Simulation summary

| Formula | System | Method | Remark | Result |
|---|---|---|---|---|
| SiO<sub>2</sub> (amorphous, free surface OH: 1.4 nm⁻²) | etch step (*O)3Si(OH) + HF(g) + HF(g) → (*O)2SiF(OH) + *OH + HF(g) (HF breaking the Si-O back bond, with a second HF as the proton's relay), Si site with initial Si-O bond lengths of 1.62, 1.64, 1.64 and 1.66 Å, cleavage of the 1.66 Å bond, 1.45 nm² surface cell | r²SCAN+rVV10 | this method missed its lab check on barriers; a higher saddle may lie on the way; one patch of a glass that a learned potential made; one site of one small amorphous model; other bonds change too; the surface is metastable, as it has a lower form | activation barrier (from the adsorbed state) 1.41 eV; transition-state energy (relative to the separated reactants) 0.03 eV; reverse barrier (from the adsorbed products) 2.90 eV |
| Si(100)-(2×1) passivated with one Cl per dimer atom (two per dimer) | etch step (*Si)2(*SiCl)Si• + IF5(g) → (*Si)2(*SiCl)SiF + IF4(g) (the dangling bond taking F from IF5), 1.18 nm² surface cell | HSE06-D3(BJ)//r²SCAN+rVV10 | this method missed its lab check on barriers; semilocal DFT tends to lower or remove radicals' barriers | activation barrier (from the adsorbed state) 0.18 eV; transition-state energy (relative to the separated reactants) -0.11 eV |